{"formula": "V_O–F pair near the monoclinic HfO2(001)/amorphous SiO2 heterointerface", "case": "d = 0.2 Å from interface 1 into m-HfO2", "xc": "HSE06 hybrid DFT", "remark": "one site in one model; shallow levels aren't counted; the defect moves or rebonds away from this site; includes a wider rearrangement of the stack; its depth differs with its charge", "favoured charge state with the Fermi level at the valence band edge of monoclinic HfO2 [e]": 1, "lowest-formation-energy charge state for EF at the conduction band edge of m-HfO2 [e]": -1}
{"formula": "Si40C44H60 model of a-SiC:H at 42 at% H", "case": "reaction Si-H + HBr → Si-Br + H2 of one molecule with one Si-H bond, local environment of one 1.5 Å bond selected for an energetically low transition state: target Si linked to 1 H and 3 C, outgoing H to 1 Si", "xc": "r²SCAN+rVV10", "remark": "barely checked against measurements; the glass is a bond-switching model; probably about 0.2 eV too low, to judge by coupled cluster on molecules", "transition-state energy relative to the gas-phase molecule and pristine glass [eV]": 0.43}
{"formula": "c-Si", "case": "Bi_Si–Cl_i pair, spin state with total moment 1 μB for defect charge +1 and 0 μB for defect charge 0", "xc": "HSE06 hybrid DFT", "remark": "it has rearranged away from the named sites; one charge is never the lowest (negative U); the pair isn't bound at some charges", "trap level Et − Ev (0/+1) [eV]": 0.46, "trap depth Ec − Et (0/+1) [eV]": 0.68}
{"formula": "bilayer of GaSe-type GaInTe2 (Te-Ga-In-Te from the bottom) on GaSe-type GaInTe2 (Te-In-Ga-Te from the bottom) in AbbA BaaB stacking", "case": "registry given bottom first, anions in caps", "xc": "rev-vdW-DF2", "remark": "not checked against measurements", "VBM relative to the vacuum level above [eV]": -5.235, "conduction-band minimum (CBM) measured from the upper-surface vacuum level [eV]": -4.486}
{"formula": "the reaction SiFCH3* → CH3* + SiF* on Co/Si-terminated CoSi2(110)", "xc": "rev-vdW-DF2", "r(C···Si) of the scissile bond in the transition structure [Å]": 2.40, "magnitude of the TS imaginary frequency with the slab atoms held fixed [cm-1]": 183, "Bader charge on the adsorbate in the transition state (net) [e]": -0.11, "change in forward activation energy on including zero-point energy [eV]": -0.02}
{"formula": "amorphous In-Zn oxide (In:Zn = 1:1)", "case": "In atom (bonded to 5 O; 2.77 Å from the defect) at an O vacancy (charge +2; the missing O was bonded to 4 In; nearest metals In at 2.3 Å, In at 2.5 Å, In at 2.7 Å, In at 2.8 Å and Zn at 3.1 Å)", "xc": "r2SCAN meta-GGA", "remark": "such values missed their lab check, which had only other elements; a learned potential made the glass; includes a lasting rearrangement of the glass", "nuclear quadrupole interaction constant C_Q(¹¹⁵In) [MHz]": 260, "electric field gradient asymmetry parameter": 0.65}
{"formula": "Ti2CN", "sg": "I41/amd", "case": "Pd migration by the vacancy mechanism, an ordered alloy, on Ti's site, paired with a vacancy of Ti", "xc": "r2SCAN meta-GGA", "remark": "this method missed its lab check; diffusion in real samples may be far faster", "activation energy of diffusion with equilibrium vacancies, referenced to bulk Ti [eV]": 9.11}
{"formula": "bare Ru(0001)", "case": "band of the symmetric C-H stretch of CH3 bonded to three Ru (3 modes per cell) at the reacting site after the step AlMe2* → AlMe* + Me* (earlier: AlMe3 monomer dissociates at its bond to Me), 1.0 nm² cell", "xc": "r²SCAN+rVV10", "remark": "one Me had left the Al atom beforehand, which the equation doesn't show; the product may have lower forms", "average bond length for the stretching mode [Å]": 1.116, "Cartesian interatomic force constant along the bond [eV/Å²]": 24.7}
{"formula": "amorphous In2O3", "case": "In atom (neighbours O at 2.13, 2.13, 2.18, 2.26, 2.32 and 2.32 Å; nearest metal In at 3.17 Å; 3.32 Å from the defect) at an O vacancy (charge +2; the missing O was bonded to 4 In; nearest metals In at 2.1 Å, In at 2.3 Å, In at 2.6 Å, In at 2.7 Å and In at 3.3 Å)", "xc": "r2SCAN meta-GGA", "remark": "not checked against measurements; a learned potential made the glass; without the cell's charged background, about 0.2 eV higher per unit of positive charge; with the core hole its sign may differ", "In 1s binding energy shift in the initial-state approximation, relative to the In mean in the pristine film [eV]": 0.45, "initial-state ΔBE(In 1s) vs. the same atom without the defect [eV]": 0.64}
{"formula": "w-AlN", "case": "point defect Os_Al, charge +2, spin 1/2, about Cs symmetry, nucleus: Al with 4 N at 1.87 to 1.95 Å, 3.25 Å from the atom with the most spin, mean of 2 alike", "xc": "DD-PBE0 on HSE06 geometries", "remark": "the isotropic part lacks core polarization", "isotropic ²⁷Al HFCC [MHz]": 6.37, "b(²⁷Al) = (A∥ − A_iso)/2 [MHz]": 1.99}
{"formula": "decomposition of H2O2* to OOH* + H* over Rh(111) in the presence of coadsorbed cyclopentadienyl (Cp) at 1.9 nm⁻²", "case": "periodic surface cell of 1.57 square nanometres", "xc": "harmonic transition-state theory on rev-vdW-DF2", "remark": "this method missed its lab check on clean surfaces' barriers; any barrier to entering the layer is left out; may be too fast, as any rise to the separated fragments isn't counted; a reactant or product has no intact minimum; further bonds break past the saddle", "log10 γ (reaction probability per gas-phase collision with the surface, no blocking by the layer, 300 °C)": -0.3}
{"formula": "amorphous In-Ga-Zn oxide (In:Ga:Zn = 3:1:1)", "case": "Ga atom (with a share of the trapped electrons; neighbours O at 1.90, 1.91, 2.09 and 2.21 Å; nearest metal In at 2.65 Å; 1.59 Å from the defect) at an O vacancy (charge 0; the missing O was bonded to 1 In and 2 Ga; nearest metals In at 1.5 Å, Ga at 1.6 Å, Ga at 2.4 Å, Zn at 2.7 Å and In at 3.4 Å)", "xc": "r2SCAN meta-GGA", "remark": "not checked against measurements; a learned potential made the glass; with the core hole its sign may differ", "Ga 1s binding energy shift in the initial-state approximation, relative to the Ga mean in the pristine film [eV]": 0.60, "initial-state ΔBE(Ga 1s) vs. the same atom without the defect [eV]": 0.45}
{"formula": "the reactant complex of the gas-phase abstraction MoO2Br2 + GeH3 → MoO2Br + GeH3Br", "case": "doublet", "xc": "ωB97M-V//ωB97X-D3(BJ)", "remark": "not checked against measurements", "enthalpy relative to the separated reactants at 298 K [kJ/mol]": -7.1}
{"formula": "monoclinic HfO2", "sg": "P21/c", "case": "Ir on Hf's site, charge 0, spin 1/2, about C1 symmetry, nucleus: O with 1 Ir at 1.94 Å and 2 Hf at 2.06 to 2.16 Å, 1.94 Å from the atom with the most spin", "xc": "DD-PBE0 on HSE06 geometries", "isotropic hyperfine parameter a for ¹⁷O [MHz]": -6.87, "axial component of the ¹⁷O hyperfine tensor, (A∥ − A_iso)/2 [MHz]": -13.7, "nuclear quadrupole coupling constant of ¹⁷O [MHz]": -5.56, "atomic spin population (Voronoi partitioning) [electrons]": 0.078}
{"formula": "tetragonal SrTiO3", "sg": "I4/mcm", "case": "Tc on Ti's site, net spin 0 μB at charge +3 and 1 μB at charge +2", "xc": "HISS", "remark": "depends on the cell's size; may include a distortion of the host itself; such values missed their lab check", "E_rel (q = +3, from the q = +2 geometry) [eV]": 0.99, "Huang–Rhys factor in charge state +3, starting from the geometry of charge state +2": 20, "effective vibrational energy ħΩ of the charge +3 state along the +3/+2 configuration coordinate [meV]": 40, "E_rel (q = +2, from the q = +3 geometry) [eV]": 1.00, "Huang–Rhys factor in charge state +2, starting from the geometry of charge state +3": 21, "effective vibrational energy ħΩ of the charge +2 state along the +3/+2 configuration coordinate [meV]": 40}
{"formula": "bare GaAs(110)", "case": "O atom (bonded to O, and to As of the surface) of intact adsorbed O3, coverage 0.74 per nm²", "xc": "r²SCAN+rVV10", "remark": "at best metastable, as a reacted form is lower; a bond of the surface opens", "O–O bond length [Å]": 1.41, "O–As(surf) bond length [Å]": 1.90, "z coordinate relative to the highest non-hydrogen atom of the slab without adsorbate [Å]": 1.2}